Computed values

| Crystal | Symmetry | Case | Method | Result |
|---|---|---|---|---|
| scheelite-type CrSrO4(001) | - | 6.1 Å film | DFT (PBEsol) | specific surface energy 0.39 J m⁻² |
| GaCu2Y2(010) | C2/c | 8.1 Å film | DFT (PBEsol) | near-Fermi-level density of states (DOS, window half-width ≈ 0.2 eV) 0.885 states/eV per atom |
| LaBS3(100) | P21/m | 20.1 Å film | LAK | conduction band minimum below the vacuum level 3.82 eV |
| NbCs2SeCl5(100) | I4mm | 14.6 Å film | DFT (PBEsol) | specific surface energy 0.09 J m⁻² |